Computed values

With r²SCAN molecular dynamics, we obtain for one impact of a neutral 25 eV He atom on bare W(100) (incident along the normal, on a line that passes 1.45 Å from W at the top and 1.35 Å from W 1.5 Å below the top, slab at 0 K, depths below the host's highest atom, negative above it) (remark: the total energy wasn't well conserved; one trajectory, not a mean) a ΔPE at 0.4 fs of 0.04 eV, a ΔPE at 2.2 fs of 0.14 eV, a ΔPE at 4.1 fs of 0.40 eV, a ΔPE at 6 fs of 1.00 eV, a ΔPE at 8 fs of 2.89 eV and a ΔPE at 10 fs of 5.19 eV. With r²SCAN molecular dynamics, we obtain for one impact of a neutral 25 eV Ar atom on single-silanol α-cristobalite SiO₂(101) (4.9 nm⁻²) dosed with 2.5 nm⁻² HCl (incident along the normal, aimed at a point 0.1 Å from the highest Si atom, on a line that passes 1.16 Å from H 0.5 Å above the top and 0.81 Å from O 0.1 Å below the top, slab at 0 K, depths below the host's highest atom, negative above it) (remark: the total energy wasn't well conserved; one trajectory, not a mean) a ΔPE at 34.6 fs of 4.07 eV, a ΔPE at 44.6 fs of 8.38 eV, a ΔPE at 97.8 fs of 13.65 eV, a ΔPE at 158 fs of 9.96 eV, a ΔPE at 242.2 fs of 7.89 eV and a ΔPE at 305.1 fs of 5.21 eV. Calculations on the recoil ejection of Hf from the surface of monoclinic HfO₂(001), bare and reconstructed (Hf recoil of 41.04 eV, one trajectory, polar 50° from the outward normal, azimuth random among open directions, Hf 0.92 Å below the topmost atom with 5 bonds to surface O atoms, 1.06 nm² cell, 0 K) with r²SCAN molecular dynamics (remark: may be off, as the trajectory didn't conserve energy well) yield a ΔPE at 12.3 fs of 3.59 eV, a ΔPE at 25.65 fs of 8.00 eV, a ΔPE at 38.64 fs of 10.73 eV, a ΔPE at 54.2 fs of 13.03 eV, a ΔPE at 71 fs of 14.32 eV and a ΔPE at 90.57 fs of 14.54 eV. With r²SCAN molecular dynamics, we obtain for the recoil ejection of MoS from the surface of initially clean Mo(110) with 7.2 S atoms added per nm² (single trajectory, E_recoil = 11.58 eV, whole-group kick of MoS (shared ligands counted) outward along the normal, 10 Mo-Mo + 1 Mo-S + 3 S-Mo anchoring bonds, Mo depth 1.72 Å below the highest atom, 0.84 nm² cell at 0 K) a ΔPE at 13.98 fs of 1.90 eV, a ΔPE at 27.99 fs of 3.75 eV, a ΔPE at 43.03 fs of 5.00 eV, a ΔPE at 60.42 fs of 6.27 eV, a ΔPE at 84.27 fs of 7.82 eV and a ΔPE at 108.74 fs of 8.71 eV. With r²SCAN molecular dynamics, we obtain for the recoil ejection of Ti from the surface of initially bare TiN(100), then modified (N replaced by O: 11.2 per nm²) (kick along the outward normal to the Ti atom, which has 5 Ti-O bonds to the surface and lies 0.88 Å below the highest atom, 0.71 nm² cell at 0 K, one trajectory after a recoil of 5.955 eV) a ΔPE at 10.56 fs of 0.72 eV, a ΔPE at 22.78 fs of 1.52 eV, a ΔPE at 36.54 fs of 2.61 eV, a ΔPE at 49.93 fs of 3.38 eV, a ΔPE at 69.58 fs of 3.93 eV and a ΔPE at 92.04 fs of 4.59 eV. With r²SCAN molecular dynamics, we obtain for the recoil ejection of MoF from the surface of monolayer of MoS2, then modified (S replaced by F: 1.4 per nm²) (kick along the outward normal to the group MoF as a whole with ligands that it shared with its neighbours, which has 5 Mo-S and 2 F-Mo bonds to the surface and whose Mo lies 1.58 Å below the highest atom, 1.40 nm² cell at 0 K, one trajectory after a recoil of 15.72 eV) a ΔPE at 10.24 fs of 2.87 eV, a ΔPE at 22.61 fs of 5.65 eV, a ΔPE at 40.31 fs of 7.03 eV, a ΔPE at 54.83 fs of 8.55 eV, a ΔPE at 73.6 fs of 8.65 eV and a ΔPE at 91.1 fs of 8.24 eV. Calculations on one impact of a neutral 5 eV Cl atom on clean (0001) surface of ruthenium (incidence: normal, impact parameters: 0.77 Å (first-layer Ru) and 1.30 Å (Ru, 2.0 Å deep), slab temperature: 0 K, depth origin: topmost host atom, positive downward) with r²SCAN molecular dynamics (remark: the total energy wasn't well conserved; one trajectory, not a mean) yield a ΔPE at 1.3 fs of -1.88 eV, a ΔPE at 11.3 fs of -2.97 eV, a ΔPE at 20.7 fs of -3.40 eV, a ΔPE at 31.6 fs of 1.92 eV, a ΔPE at 33.6 fs of 1.73 eV and a ΔPE at 48.2 fs of -2.07 eV. With r²SCAN molecular dynamics, we obtain for one impact of a neutral 25 eV H atom on rearranged form of bare β-Si3N4(0001) (incident along the normal, on a line that passes 1.78 Å from N 0.8 Å below the top and 0.46 Å from Si 1.9 Å below the top, slab at 0 K, depths below the host's highest atom, negative above it) (remark: one trajectory, not a mean) a ΔPE at 65.4 fs of 0.77 eV.